| formula | case | functional | remark | Ea (from the adsorbed state) [eV] | E(TS) − E(separated reactants) [eV] | ΔE‡_rev (adsorbed products → TS) [eV] | effective barrier (largest energy rise from an earlier to a later state along the pathway, including desorption) [eV] |
|---|---|---|---|---|---|---|---|
| H-covered Si(111) with one adatom bound to each topmost Si | etch step (*Si)GeH(OH)2 + HF(g) + H2O(g) → *SiH + GeHF(OH)2(g) + H2O(g) (HF breaking the last Ge-Si back bond, with H2O as the proton's relay), cell area 1.15 nm² | HSE06-D3(BJ)//r2SCAN+rVV10 with a CCSD(T) cluster correction | r2SCAN+rVV10 missed its lab check on barriers | 2.12 | 1.17 | 2.01 | 2.16 |